DFT results

Task: estimate the HSE06 hybrid DFT result for the complex formed by a substitutional Be atom and a substitutional Be atom in C (#227) (charge +1, spin 1/2, about Cs symmetry, nucleus: Be with 3 C at 1.80 to 1.86 Å and 1 Be at 1.84 Å, part of the defect, 1.8 Å from the atom with the most spin).
Answer: ⁹Be hyperfine eigenvalue with the smallest magnitude 3.97 MHz, middle in absolute value of the three ⁹Be principal hyperfine couplings 9.48 MHz and largest in absolute value of the three ⁹Be principal hyperfine couplings 10.2 MHz

Q: What does HSE06 hybrid DFT give for the complex formed by a Be dopant on an Al site and a Mg dopant on an Al site in AlN (charge 0, spin 1, about C1 symmetry, nucleus: Be with 3 N at 1.68 to 1.70 Å, part of the defect, 2.58 Å from the atom with the most spin)?
A: The ⁹Be hyperfine eigenvalue with the smallest magnitude is 2.60 MHz, the middle in absolute value of the three ⁹Be principal hyperfine couplings is 3.66 MHz and the largest in absolute value of the three ⁹Be principal hyperfine couplings is 4.15 MHz.